gaseous CaF2 (name: calcium difluoride) was studied in ωB97M-V without VV10//ωB97X-D3(BJ) (remark: not checked against measurements), where its static isotropic electronic polarizability α_iso equals 3.30 Å3.
pyridine adsorbed on bare monoclinic HfO2(-111) (coverage 0.76 per nm², intact) was studied in r2SCAN+rVV10, where its energy cost of deforming the surface to its adsorbed geometry equals 0.31 eV, its distortion energy of the adsorbate, E_dist,ads equals 0.03 eV, its interaction term of the adsorption energy, with adsorbate and surface in their deformed geometries equals -1.86 eV and its nonlocal vdW term of the adsorption energy equals -0.36 eV.
Within HSE06 on r2SCAN+rVV10 geometries, a Pca2_1 Hf0.5Zr0.5O2 (100) slab in vacuum (6 cation layers) (polar axis c, Hf and Zr in alternate planes, with 2 HCl taken up on each face per 26 Å² cell) (remark: not checked against measurements; sensitive to the arrangement of H; the k-mesh can miss a band edge) is found to have an electron affinity (EA) based on the bulk conduction band edge, on the face with positive polarisation charge of 3.83 eV and a χ (bulk CBM, P⁻ surface) of 4.07 eV.
the reaction MoO(Cp)* → Mo(Cp)* + O* on Mo(321) was studied in optB88-vdW//rev-vdW-DF2 (remark: the same calculation in rev-vdW-DF2 missed its lab check), where its activation barrier relative to the adsorbed reactant equals 0.51 eV.
Within RPBE//rev-vdW-DF2, Ru(CH2CHCHCH) adsorbed on the Ru (0001) facet (remark: the same calculation in rev-vdW-DF2 missed its lab check) is found to have a formation energy relative to Ru(s), CH4(g) and H2(g) of 5.53 eV.
Within r²SCAN, a Ga atom (neighbours O at 1.82, 1.85, 1.93 and 2.12 Å; nearest metal Ga at 2.78 Å; 1.74 Å from the defect) with the most spin in its sphere at an O vacancy (charge +1; the missing O was bonded to 2 Ga and 1 Zn; nearest metals Ga at 1.6 Å, Ga at 1.7 Å, Zn at 2.2 Å, Ga at 2.9 Å and Ga at 3.2 Å) in amorphous gallium-zinc oxide (5:1 Ga:Zn) (remark: not checked against measurements; a learned potential made the glass; this method's Ga and In couplings were 30 to 70% too small in two measured radicals; the isotropic part lacks core polarization; this form is never the stable one in HSE06) is found to have an isotropic ⁶⁹Ga hyperfine interaction A_iso of 1237 MHz, a principal ⁶⁹Ga hyperfine coupling constant of smallest magnitude of 1194 MHz, a ⁶⁹Ga hyperfine tensor eigenvalue of second-largest magnitude of 1198 MHz and a principal ⁶⁹Ga hyperfine coupling constant of largest magnitude of 1318 MHz.
The reaction [C2H5O]* + Mo(NtBu)2(NMe2)2 → NMe2* + [C2H5O]Mo(NtBu)2(NMe2) (Mo(NtBu)2(NMe2)2 = bis(tert-butylimido)bis(dimethylamido)molybdenum) at a full inhibitor layer of ethanol (bound by EtOH → C2H5O* + ½ H2; 6.7 per nm²), less one molecule per cell, on bare (100) face of TiN (1.78 nm² cell, gas at 10 Pa) was studied in transition-state theory on optB88-vdW//r2SCAN+rVV10 (remark: not checked against measurements; from a constrained structure, not a true saddle; with estimated vibrations), where its log10(net TOF / s⁻¹) at 150 °C, without competing reactions equals -29.6, its log10(net TOF / s⁻¹) at 250 °C, without competing reactions equals -25.3 and its log10(net TOF / s⁻¹) at 350 °C, without competing reactions equals -22.4.
the gas-phase dissociative ionization e⁻ + CuCl(OH) → Cu(OH)⁺ + Cl + 2 e⁻ was studied in B2GP-PLYP-D3(BJ)//ωB97X-D3(BJ) (remark: not checked against measurements), where its thermochemical reaction threshold ΔE(0 K) equals 11.79 eV.
the polar dissociation of an isolated AsO2H molecule to AsO2⁺ and H⁻ by electron impact was studied in r2SCAN-D4//ωB97X-D3(BJ) (remark: not checked against measurements), where its thermochemical reaction threshold ΔE(0 K) equals 12.47 eV.
Within ωB97X-D3(BJ), gaseous BMe2I⁻ (doublet, anion of: iododimethylborane) (remark: the ion is at best metastable) is found to have a B Hirshfeld charge of -0.13 e, a Hirshfeld charge q(CH3) of each methyl ligand of -0.24 e, an I Hirshfeld charge of -0.38 e, a Hirshfeld atomic spin population of boron of 0.65, a Hirshfeld spin population of each methyl group bound to the central atom of 0.12 and a Hirshfeld atomic spin population of iodine of 0.10.
Si–F bond breaking by H3PO4-assisted water attack on the Si(OSiH3)3–F cluster model of fluorinated SiO2 in aqueous media (3 further explicit waters, etchant at 1 mol/L, associative path) was studied in ωB97M-V/SMD//B3LYP-D4 (remark: this method missed its lab check), where its Gibbs free energy of the reactant complex relative to the separated reactants at 25 °C equals 35.6 kJ/mol, its Gibbs free energy of the first transition state (Si-O bond formation) relative to the separated reactants at 25 °C equals 56.4 kJ/mol, its relative Gibbs energy of intermediate 1 (adduct, 25 °C, separated reactants = 0) equals 51.2 kJ/mol, its Gibbs free energy change from the isolated reactants to the third transition state (coupled Si-F cleavage and H transfer) at 25 °C equals 71.5 kJ/mol and its ΔG(separated reactants → product complex) at 25 °C equals 41.3 kJ/mol.
An O atom (bonded to 2 In, 1 Ga and 1 Zn; 3.72 Å from the defect) at interstitial H (charge +1; as a hydroxyl; nearest metals In at 2.5 Å, In at 2.7 Å, In at 2.7 Å, In at 2.9 Å and Ga at 2.9 Å) in amorphous indium gallium zinc oxide with an atomic ratio of In:Ga:Zn = 3:2:1 was studied in HSE06 on r2SCAN geometries (remark: such values missed their lab check; a learned potential made the glass), where its C_Q (e²qQ/h) of ¹⁷O equals -1.91 MHz.
Within transition-state theory with Eckart tunneling on ωB97M-V//ωB97X-D3(BJ), the gas-phase silylation Ir(acac)(cod) + Si2H6 → Ir(SiH3)(cod) + SiH3OC(CH3)(CHC(CH3)(O)) (acac: acetylacetonate, cod: 1,5-cyclooctadiene) (remark: not checked against measurements; a far lower saddle may exist) is found to have a base-10 logarithm of the limiting high-pressure rate constant k∞ in cm³ molecule⁻¹ s⁻¹ at 100 °C of -23.8, a base-10 logarithm of the limiting high-pressure rate constant k∞ in cm³ molecule⁻¹ s⁻¹ at 200 °C of -20.9, a base-10 logarithm of the limiting high-pressure rate constant k∞ in cm³ molecule⁻¹ s⁻¹ at 300 °C of -19.7 and a base-10 logarithm of the limiting high-pressure rate constant k∞ in cm³ molecule⁻¹ s⁻¹ at 400 °C of -19.0.
MoF3Cl⁻(g) → MoF2Cl(g) + F⁻(g) was studied in ωB97M-V//ωB97X-D3(BJ) (remark: not checked against measurements), where its reaction energy for dissociation at 0 K equals 3.72 eV.
Within r²SCAN, Au2Nb3 in I4/mmm (r2SCAN structure) is found to have a vF (Fermi-surface average) of 4.54 ×10⁵ m/s.
The Mg_C defect in cubic diamond (C) (charge +1, spin 3/2, about Td symmetry, nucleus: Mg with 12 C at 1.87 to 2.56 Å, part of the defect, 1.87 Å from the atom with the most spin) was studied in DD-PBE0 on HSE06 geometries, where its ²⁵Mg quadrupolar coupling constant CQ equals 0.00 MHz and its Voronoi spin population of the atom equals 0.191 electrons.
dissociation of adsorbed SiCl2F2 into SiCl2F* and F* on Si-terminated t-WSi2(112) (tetragonal) was studied in RPBE//rev-vdW-DF2 (remark: the reactant is unbound in this method, so this means little), where its activation barrier relative to the adsorbed reactant equals 1.44 eV.
the gas-phase dissociation CHF2CF2CH2F⁺ → CHF2CF2⁺ + CH2F (parent molecule: 1,1,2,2,3-pentafluoropropane) was studied in ωB97M-V//ωB97X-D3(BJ) (remark: not checked against measurements), where its reaction energy for dissociation at 0 K equals 1.63 eV.
Within r²SCAN, Cu-site Re at the (111) ESF in Cu in Fm-3m is found to have a rhenium Bader net charge at the nearest site to the fault plane of 0.02 e, a dNN(Re), site closest to fault plane of 2.553 Å, a Bader charge on Re in the bulk-like region far from the fault of 0.01 e, a dNN(Re) far from the fault of 2.555 Å and a V_rel (far from the fault) of 4.3 Å3.
the gas-phase protolysis Al(N(CH3)2)3 + HCOOH → Al(N(CH3)2)2(HCOO) + HN(CH3)2 was studied in collision theory for hard spheres 5 Å across (remark: not checked against measurements; no saddle was found, and the real rate may be far lower), where its log10 rate constant (upper bound, cm3 molecule-1 s-1, 100 °C, high-P limit) equals -9.4, its log10 rate constant (upper bound, cm3 molecule-1 s-1, 200 °C, high-P limit) equals -9.4, its log10 rate constant (upper bound, cm3 molecule-1 s-1, 300 °C, high-P limit) equals -9.3 and its log10 rate constant (upper bound, cm3 molecule-1 s-1, 400 °C, high-P limit) equals -9.3.
In on Zn's site next to Mg on Zn's site in wurtzite ZnO in P63mc (charge +1) was studied in r²SCAN, where its Zn Bader charge (one atom, 3.6 Å from the defect center) equals 1.27 e, its Zn Bader charge (one atom, 3.9 Å from the defect center) equals 1.27 e, its avg. Bader charge (2 Zn sites, 4.3 Å from defect center) equals 1.27 e, its O Bader charge (one atom, 4.5 Å from the defect center) equals -1.28 e and its avg. Bader charge (2 Zn sites, 4.6 Å from defect center) equals 1.27 e.
the gas-phase dissociation CH2=NH → HCNH + H (parent molecule: methanimine) was studied in B2GP-PLYP-D3(BJ)//ωB97X-D3(BJ) (remark: not checked against measurements), where its BDE at 0 K equals 3.96 eV.
Within r²SCAN, an O atom (bonded to 2 In and 2 Ga; 3.10 Å from the defect) at an O vacancy (charge 0; the missing O was bonded to 1 Ga and 3 Zn; nearest metals Zn at 1.7 Å, Zn at 1.8 Å, Ga at 1.8 Å, Zn at 2.6 Å and In at 3.4 Å) in non-crystalline InGaZnO4 (remark: not checked against measurements; a learned potential made the glass; with the core hole its sign may differ) is found to have an initial-state O 1s core-level shift (CLS) from the mean O binding energy in the defect-free film of -0.14 eV and an O 1s BE shift (initial state only, same atom, defective minus pristine) of -0.06 eV.
Within r2SCAN+rVV10, tetragonal (P42/nmc) HfO2 with Mg on 6.25% of the cation sites and compensating vacancies on 3.12% of the O sites (clamped to the polar phase's (111) plane at +2% biaxial strain, in its own lowest orientation, one quasi-random Hf30Mg2O62 cell) (remark: not checked against measurements; the tetragonal cell is distorted, and is tetragonal only on average) is found to have a direction-averaged optical permittivity of 4.60.